First-principles data

r2SCAN+rVV10 run on bare Co(0001), reaction MoCl5 → MoCl4* + Cl* at a full inhibitor layer of bis(dimethylamino)dimethylsilane (bound by SiMe2(NMe2)2 → SiC6H17N2* + ½ H2; 0.7 per nm²), 1.47 nm² cell (remark: not checked against measurements; other bonds change too) finished: ΔE‡ relative to the separated reactants = -4.81 eV, activation barrier from the adsorbed state = 0.00 eV, energy of the adsorbed products relative to the separated reactants = -5.76 eV
r2SCAN+rVV10 run on isolated Sr atom on free-standing Stone-Wales-defected graphene, adatom binding site, substrate supercell of 72 atoms finished: work function on the side with the atom = 3.02 eV
HSE06 + transition-state theory with r2SCAN prefactors run on oxygen vacancy (V_O) in a-In2O3, 180-atom supercell, sample 6 (remark: a learned potential made the glass; not checked against measurements; the highest saddle's energy is only estimated; corrected for the glass's own relaxation) finished: log10 of the defect diffusion coefficient in cm²/s for charge state +2 at 100 °C = -15.9, log10 of the defect diffusion coefficient in cm²/s for charge state +2 at 200 °C = -12.7, log10 of the defect diffusion coefficient in cm²/s for charge state +2 at 300 °C = -10.7, log10 of the defect diffusion coefficient in cm²/s for charge state +2 at 400 °C = -9.4
B2GP-PLYP-D3(BJ)//ωB97X-D3(BJ) run on gas-phase dissociative electron attachment e⁻ + GeMeI3 → GeMeI2⁻ + I (remark: not checked against measurements) finished: thermochemical onset at 0 K = -0.36 eV
DFT-HSE06 run on rhombohedral SnMo6S8 (space group R-3), r²SCAN geometry finished: G/A (ballistic) across (0001) = 0.234 ×10¹⁵ S/m², G/A (ballistic) across (10-10) = 0.196 ×10¹⁵ S/m², G/A (ballistic) across (11-20) = 0.193 ×10¹⁵ S/m², G/A (ballistic) across (10-11) = 0.213 ×10¹⁵ S/m²
r2SCAN+rVV10 run on a shorted capacitor of tetragonal (P4mm) PbTiO3 (001) between TiN(001) electrodes, 16 cation planes thick, ending in TiO2 below and PbO above, rock-salt TiN strained to fit the film, abrupt single-domain model (remark: not checked against measurements) finished: minimum principal strain of the electrode matched to the film (tensile positive) = -8.1 %, higher principal epitaxial strain of the electrode on the film (tensile positive) = -8.1 %
r2SCAN + spin-orbit coupling + Boltzmann transport with a constant relaxation time run on tetragonal Sr2Nb5O9 (space group P4/mmm), r²SCAN geometry (remark: the same calculation in r2SCAN missed its lab check on Hall coefficients for a constant mean free path; so anisotropic that a polycrystal's value can lie far from the mean) finished: ordinary RH at 295 K (H ∥ a, low-field limit, negative if electron-like) = -6.43 ×10⁻¹⁰ m³/C, initial slope dρ_H/dB of the ordinary Hall resistivity at 295 K for B ∥ c (negative if electron-like) = -2.94 ×10⁻¹⁰ m³/C, direction-averaged ordinary low-field Hall coefficient RH at 295 K (negative for electrons) = -5.27 ×10⁻¹⁰ m³/C
LAK on r2SCAN geometries run on amorphous In-Ga-Zn oxide (In:Ga:Zn = 3:1:2), O atom (bonded to 2 In, 1 Ga and 1 Zn; 3.36 Å from the defect) at interstitial H (charge +1; as a hydroxyl; nearest metals Zn at 2.3 Å, Zn at 2.3 Å, Zn at 2.5 Å, In at 2.6 Å and In at 2.7 Å) (remark: such values missed their lab check; a learned potential made the glass) finished: ¹⁷O NMR quadrupolar coupling parameter C_Q = -1.64 MHz
DFT-r2SCAN run on 4H-SiC (space group P63mc), interstitial O next to interstitial O, 4H polytype, charge 0, Cs symmetry, local vibrational mode: the 3rd highest of 4, mostly of atoms other than the defect's O and O (remark: may lie within the host's longitudinal optical band) finished: harmonic vibrational frequency = 995 cm^-1, harmonic wavenumber for ¹²C → ¹³C isotopic substitution at a site 1.39 Å from the O atom of the defect = 967 cm^-1
r2SCAN+rVV10 run on a 6-atom Ir cluster on α-cristobalite SiO2(101) with 4.9 NH2 per nm² (remark: the surface is metastable, as it has a lower form; this method missed its lab check; reactions weren't searched for, so a lower one may exist) finished: energy of the configuration with broken surface bonds relative to the lowest-energy intact one = 0.10 eV
r2SCAN + harmonic transition-state theory run on normal O site near the interface of an amorphous Al2O3 film on amorphous InGa3Zn2O8, 5.2 Å into the amorphous Al2O3 from interface 1, total charge +1, reaction: O-H → H on another O, sought towards the channel's middle (remark: one path at one site in one model; only H's modes are counted; no tunnelling; not checked against measurements) finished: hydrogen-to-deuterium isotope effect on the backward reaction rate at 125 °C = 3.3, hydrogen-to-deuterium isotope effect on the backward reaction rate at 400 °C = 2.2
r2SCAN+rVV10 run on Si-substituted Al0.67Sc0.33N in the zinc blende structure, 18.8% of cation sites, charge-balanced by empty cation sites (6.25% of cation sites), zero stress, one Al20Sc16Si9N48 special quasirandom structure (SQS) finished: Bader charge of Al (average) = 2.49 e, Bader charge of Sc (average) = 1.87 e, Bader charge of Si (average) = 3.14 e, Bader charge of N (average) = -2.25 e
r2SCAN-D4//ωB97X-D3(BJ) run on dissociative electron ionisation of isolated HfCl2(OH) (products: HfCl2, OH⁺, 2 e⁻) (remark: not checked against measurements) finished: thermochemical onset at 0 K = 18.81 eV
ωB97M-V on a saddle from the learned potential OrbMol-v2 run on oxidative addition CuCl(g) + CH3CH2I(g) → Cu(C2H5)ClI(g) (remark: not checked against measurements; DFT didn't confirm this saddle; backside and radical paths weren't searched) finished: singlet TS electronic energy with respect to the isolated reactants = -38.8 kJ mol⁻¹
RPBE//r2SCAN+rVV10 run on clean C(100)-(2×1) surface of diamond, with symmetric dimers, after uptake of 2.0 F atoms/nm², reaction F(g) → F(surface), 1.01 nm² supercell (remark: r2SCAN+rVV10 missed its lab check on metals; r2SCAN+rVV10's magnetism here may be an artefact) finished: average reaction energy from zero to this coverage = -4.47 eV
harmonic transition-state theory on r2SCAN+rVV10//rev-vdW-DF2 run on *CH3OH + *F → *CH3O + *HF on W(110) (remark: the same calculation in rev-vdW-DF2 missed its lab check on barriers) finished: log10 of the site-normalized backward rate constant in s⁻¹ at unit coverages, 300 °C = 9.6
r2SCAN + transition-state theory run on interstitial H in amorphous InGaZnO4 (cooled at 270 K/ps), 168-atom sample no. 2 (remark: a learned potential made the glass; not checked against measurements) finished: proton-to-deuteron diffusion coefficient ratio at 100 °C = 2.7, proton-to-deuteron diffusion coefficient ratio at 200 °C = 2.1, proton-to-deuteron diffusion coefficient ratio at 300 °C = 1.8, proton-to-deuteron diffusion coefficient ratio at 400 °C = 1.6
rev-vdW-DF2 run on cyclo[CH2CH2CH2CH2CH] adsorbed on Rh(211) (remark: this method missed its lab check) finished: formation energy with CH4(g) and H2(g) as reference states = 2.90 eV
r2SCAN + a Boltzmann size-effect model run on CrB-type ZrSi, (001)-oriented single crystal, current direction [100], completely diffuse boundary scattering at the surfaces (remark: not checked against measurements; its bulk resistivity comes from a calculation that missed its lab check) finished: ρ(295 K) of a square wire, w = h = 5 nm = 74.1 μΩ·cm, ρ(295 K) of a square wire, w = h = 10 nm = 44.1 μΩ·cm, ρ(295 K) of a square wire, w = h = 20 nm = 28.9 μΩ·cm
transition-state theory on optB88-vdW//r2SCAN+rVV10 run on amorphous Al2O3 surface bearing 7.2 OH groups per nm², reaction O-H* + Hf(NO3)4 → O-Hf(NO3)3* + HNO3, supercell area 1.11 nm², p_gas = 10 Pa (remark: not checked against measurements; one patch of a glass that a learned potential made; other bonds change too; the slab has a lower form) finished: EA (Arrhenius) for volatile product desorption at 250 °C = 0.57 eV, log10(k_des/s⁻¹) of the gaseous product at 250 °C = 11.1
r2SCAN+rVV10 run on one Cu atom on free-standing monolayer 1H-MoSe2 with a vacancy of one Mo and all its six Se neighbours, where it lands (remark: this method missed its lab check) finished: perpendicular distance from the mid-plane of the sheet = 0.00 Å
r2SCAN+rVV10 run on unsupported 5-cation-layer ZrO2 (-111) slab cleaved from the monoclinic P21/c phase, with 4 adsorbed H2O per face in a 44 Å² surface unit cell (remark: not checked against measurements) finished: mean d(M–O_3c) at the surface = 2.13 Å, average Bader charge on surface O atoms bonded to 3 cations = -1.32 e, mean d(M–O_4c) at the surface = 2.20 Å, average Bader charge on surface O atoms bonded to 4 cations = -1.36 e, average M–OH bond length for surface OH coordinated to 1 cation = 2.17 Å, average q_Bader of surface OH bound to 1 cation = -0.69 e
ωB97X-D3(BJ) run on gaseous HfBr(NMe2)2⁻, singlet, anion of: bromobis(dimethylamido)hafnium finished: Hf–Br distance = 2.579 Å, distance from central Hf to ligand N = 2.059 Å, smallest Br–Hf–N bond angle = 122 °, max. bond angle Br-Hf-N = 132 °, θ(N–Hf–N) = 105 °
r2SCAN+rVV10 run on wurtzite-type AlN with zinc substituted on 8.33% and hafnium on 8.33% of the cation sites, (0001) thin film under +1% biaxial strain, one quasirandom Al40Zn4Hf4N48 supercell (remark: not checked against measurements) finished: longitudinal acoustic velocity along c (open circuit) = 8.82 km s⁻¹
r2SCAN molecular dynamics run on Si(100)-(2×1), with one H on each dimer atom, then modified (H replaced by F: 6.8 per nm²), recoil ejection of SiF from the surface, kick along the outward normal to the group SiF as a whole, which has 3 Si-Si bonds to the surface and whose Si lies 1.51 Å below the highest atom, 1.18 nm² cell at 0 K, one trajectory after a recoil of 8.461 eV finished: PE gain (t = 9.01 fs) = 0.98 eV, PE gain (t = 18.86 fs) = 2.92 eV, PE gain (t = 30.74 fs) = 4.58 eV, PE gain (t = 45.5 fs) = 5.27 eV, PE gain (t = 61.26 fs) = 5.58 eV, PE gain (t = 81.16 fs) = 6.02 eV
LAK run on interstitial F in a heterostructure of amorphous SiO2 between TiN(001) electrodes carrying 1.7 extra O per square nanometre, d = 2.0 Å from the electrode's outermost plane, interface 1, 8.6×10¹³ cm^-2 (remark: one site in one model; only its sign was checked against measurements) finished: electron barrier shift (positive for an increase in effective work function) = 0.28 eV
PBEsol on rescaled r2SCAN geometries run on orthorhombic NiSi (space group Pnma), free-standing 1.84 nm thick (010) film, 11 monolayers, 300 K, transport along [100] (remark: not checked against measurements) finished: ballistic conductance per unit width G/W = 14.5 G₀/nm, ballistic conductance normalised to cross-sectional area = 0.614 ×10¹⁵ S/m², per-area ballistic conductance ratio (G/A)/(G/A)_bulk = 0.939, bulk-normalized conductivity (CRTA, same τ as bulk) = 0.709
DFT-r2SCAN run on W at the Σ5 (210)/[001] symmetric tilt GB in body-centred cubic Mo, one impurity atom per 0.89 nm² (remark: this method missed its lab check) finished: impurity segregation energy from substitutional solution in bulk molybdenum, energetically most favourable site (negative if bound) = -0.01 eV
harmonic transition-state theory on RPBE//rev-vdW-DF2 run on surface reaction cyclo[C(CH3)CH2CH2CH2CH](ads) → cyclo[C(CH3)CH2CH2CHCH](ads) + H(ads) on ScSi(010) with Sc/Si termination (cell with c < a < b) (remark: the program warned about an electronic state; the reactant is unbound in this method, so this means little) finished: log10 kf(200 °C) in s⁻¹ = 4.6, log10 kf(300 °C) in s⁻¹ = 5.9, log10 kf(400 °C) in s⁻¹ = 6.9
HSE06-D3(BJ)//r2SCAN+rVV10 run on fluorinated monoclinic HfO2(-111), with 18.3 F per nm², ligand transfer F* + HCl → Cl* + HF, which hands Cl to a top Hf atom (originally bonded to 5 F and 3 O), 1.31 nm² cell (remark: not checked against measurements; the ligand ends on another atom; the starting site has a lower form; the surface is metastable, as it has a lower form) finished: reaction energy at infinite separation of both reactants and products = 0.26 eV
rev-vdW-DF2 run on Co(PF3)(a) → Co(a) + PF3(a) on the CoAl(110) surface terminated by both Al and Co (remark: this method missed its lab check; the saddle has no imaginary mode on a rigid slab; an earlier saddle may be higher; the saddle is mainly another motion than the bond's breaking) finished: activation energy from the adsorbed reactant = 0.01 eV
LAK on r2SCAN geometries run on B-substituted 4H-SiC (P63mc, dopant concentration 3.8×10²⁰ cm⁻³, 0.781% of Si positions), periodic supercell, dopant charge state q = 0, h site next to 4 C, undoped r2SCAN cell parameters, site point group 3m, SOC not included (remark: the same calculation in HSE06 missed its lab check; another form is close in energy, and other methods may prefer it) finished: c-axis optical effective mass of the pure host with the Fermi level rigidly shifted to give the same hole density = 1.18 m₀, rigid-band in-plane (⊥ c) optical effective mass of the undoped host at the same hole density = 1.17 m₀